Computed values

With r²SCAN+rVV10, we obtain for RbScSe<sub>2</sub> (space group P6<sub>3</sub>/mmc) an in-plane electron effective mass m*<sub>ab</sub> of 0.64 m_e and an effective electron mass in the c direction of 0.94 m_e.

Calculations on C<sub>26</sub>H<sub>32</sub>N<sub>2</sub> (space group P-1) with r²SCAN+rVV10 yield an effective mass of electrons at an angle of 6° to [101] of 0.99 m_e and an effective mass of electrons at an angle of 18° to [10−1] of 5.3 m_e.

Calculations on C15H17AgN2O2S (space group P-1, No. 2) with r²SCAN+rVV10 yield a conduction-band effective mass 11° off the bc-plane normal of 3.9 m_e and an effective mass of electrons at an angle of 7° to the crystallographic b axis of 20 m_e.

Calculations on TlGeS<sub>2</sub> (space group Pnma) with r²SCAN+rVV10 yield an electron effective mass along b of 0.35 m_e, a m<sub>e</sub>* along a of 0.38 m_e and an effective electron mass in the c direction of 2.9 m_e.

With r2SCAN, we obtain for Ga<sub>4</sub>B<sub>6</sub>O<sub>15</sub> (space group R3) an in-plane electron effective mass m*<sub>ab</sub> of 0.53 m_e and an effective electron mass in the c direction of 0.55 m_e.

Calculations on Rb<sub>2</sub>CePmS<sub>4</sub> (space group P2/m) with r²SCAN+rVV10 yield an electron effective mass along b of 0.73 m_e, an effective mass m<sub>n</sub>* for electrons 14° away from the a axis of 0.76 m_e and an electron effective mass in a direction tilted 14 degrees from the perpendicular to the ab plane of 0.80 m_e.

With r²SCAN+U, we obtain for MnTi<sub>2</sub>SbO<sub>8</sub> (space group Cmmm) a m<sub>e</sub>* along a of 1.7 m_e, an effective electron mass in the c direction of 2.2 m_e and an electron effective mass along b of 15 m_e.

With r2SCAN, we obtain for Na<sub>2</sub>Pa<sub>2</sub>O<sub>5</sub>Cl<sub>2</sub> (space group I4/mmm) an in-plane electron effective mass m*<sub>ab</sub> of 6.4 m_e.

Calculations on BiAuIn<sub>4</sub>Se<sub>8</sub> (space group R3m) with r²SCAN+rVV10 yield an in-plane electron effective mass m*<sub>ab</sub> of 0.34 m_e and an effective electron mass in the c direction of 0.16 m_e.

With r2SCAN, we obtain for melilite-type Pr<sub>2</sub>Be<sub>2</sub>GeO<sub>7</sub> an in-plane electron effective mass m*<sub>ab</sub> of 0.49 m_e and an effective electron mass in the c direction of 0.70 m_e.

Calculations on Co(NH3)3(CN)3 (space group R-3) with r²SCAN+rVV10 yield an effective electron mass in the c direction of 37 m_e.

Calculations on Lu<sub>4</sub>(Te<sub>4</sub>O<sub>10</sub>)(SO<sub>4</sub>)<sub>4</sub> (space group P-1) with r2SCAN yield an effective electron mass in the c direction of 0.51 m_e, an effective mass m<sub>n</sub>* for electrons 3° away from the a axis of 4.0 m_e and an electron effective mass at 2° from the normal to the ac plane of 15 m_e.

Calculations on UMoO4 (space group Cmmm) with r²SCAN+U yield an effective electron mass in the c direction of 1.6 m_e, an electron effective mass along b of 5.2 m_e and a m<sub>e</sub>* along a of 41 m_e.

Calculations on C<sub>10</sub>H<sub>24</sub>Br<sub>6</sub>Ga<sub>2</sub>P<sub>2</sub> (space group P-1) with r²SCAN+rVV10 yield an effective mass of electrons at an angle of 24° to [111] of 0.91 m_e, an effective mass of electrons at an angle of 13° to [1−1−1] of 1.6 m_e and an effective mass of electrons at an angle of 29° to [01−1] of 4.6 m_e.

Calculations on Gd3Fe4AmO12 (space group Pm) with r²SCAN+U yield a conduction-band effective mass 4° off the bc-plane normal of 7.5 m_e, an electron effective mass at 4° from the c axis of 16 m_e and an electron effective mass along b of 49 m_e.

Calculations on Sr<sub>2</sub>CrN<sub>3</sub> (space group P-1) with r2SCAN yield an electron effective mass in a direction tilted 35 degrees from the perpendicular to the ab plane of 0.81 m_e, an effective mass m<sub>n</sub>* for electrons 17° away from the a axis of 2.1 m_e and an electron effective mass at 31° from the normal to the ac plane of 5.1 m_e.

With r2SCAN, we obtain for SrNb(PO4)2 (space group C2/m) an electron effective mass along b of 4.7 m_e, a conduction-band effective mass 2° off the bc-plane normal of 5.0 m_e and an electron effective mass at 2° from the c axis of 14 m_e.

With r²SCAN+rVV10, we obtain for TlHgBrF<sub>2</sub> (space group P2<sub>1</sub>/m) an electron effective mass at 6° from the c axis of 0.42 m_e, a conduction-band effective mass 6° off the bc-plane normal of 0.66 m_e and an electron effective mass along b of 0.78 m_e.

Calculations on Sr<sub>2</sub>HfO<sub>4</sub> (space group I4<sub>1</sub>/acd) with r2SCAN yield an in-plane electron effective mass m*<sub>ab</sub> of 0.39 m_e and an effective electron mass in the c direction of 0.57 m_e.

With r2SCAN, we obtain for Ag3Bi3GeS8 (space group R-3m) an in-plane electron effective mass m*<sub>ab</sub> of 0.62 m_e and an effective electron mass in the c direction of 2.1 m_e.

Calculations on Li<sub>8</sub>PtO<sub>6</sub> (space group R-3) with r2SCAN yield an in-plane electron effective mass m*<sub>ab</sub> of 3.8 m_e and an effective electron mass in the c direction of 3.1 m_e.

With r2SCAN, we obtain for FrPaB<sub>2</sub>O<sub>6</sub> (space group Pmn2<sub>1</sub>) an electron effective mass along b of 14 m_e.

With r²SCAN+rVV10, we obtain for Tl<sub>2</sub>AgPSe<sub>4</sub> (space group I-4) an in-plane electron effective mass m*<sub>ab</sub> of 0.73 m_e and an effective electron mass in the c direction of 0.47 m_e.

With r²SCAN+U, we obtain for CoGa(BO<sub>3</sub>)<sub>2</sub> (space group R-3) an in-plane electron effective mass m*<sub>ab</sub> of 6.7 m_e and an effective electron mass in the c direction of 6.0 m_e.

With r²SCAN+rVV10, we obtain for NH4BH4 (space group Pma2) an electron effective mass along b of 0.51 m_e, a m<sub>e</sub>* along a of 0.54 m_e and an effective electron mass in the c direction of 0.62 m_e.

Calculations on TbHoCF<sub>2</sub> (space group P3m1) with r2SCAN yield an in-plane electron effective mass m*<sub>ab</sub> of 0.46 m_e and an effective electron mass in the c direction of 0.85 m_e.

Calculations on Cs<sub>2</sub>ReBr<sub>2</sub>Cl<sub>4</sub> (space group I4/mmm) with r²SCAN+rVV10 yield an in-plane electron effective mass m*<sub>ab</sub> of 3.8 m_e and an effective electron mass in the c direction of 45 m_e.

With r²SCAN+rVV10, we obtain for Cs2TeI4Br2 (space group I4/mmm) an in-plane electron effective mass m*<sub>ab</sub> of 0.28 m_e and an effective electron mass in the c direction of 0.50 m_e.

With r²SCAN+rVV10, we obtain for C<sub>4</sub>H<sub>5</sub>O<sub>3</sub>F<sub>3</sub> (space group C2) an electron effective mass along b of 17 m_e and an electron effective mass in a direction tilted 12 degrees from the perpendicular to the ab plane of 22 m_e.

With r2SCAN, we obtain for NaErSe2 (space group R-3m) an in-plane electron effective mass m*<sub>ab</sub> of 0.44 m_e and an effective electron mass in the c direction of 0.71 m_e.

With r²SCAN+rVV10, we obtain for GaSe<sub>2</sub> (space group Pm) an electron effective mass along b of 0.17 m_e, an electron effective mass in a direction tilted 17 degrees from the perpendicular to the ab plane of 0.40 m_e and an effective mass m<sub>n</sub>* for electrons 17° away from the a axis of 0.45 m_e.

Calculations on CoS (space group P4/m) with r2SCAN yield an in-plane electron effective mass m*<sub>ab</sub> of 21 m_e and an effective electron mass in the c direction of 4.6 m_e.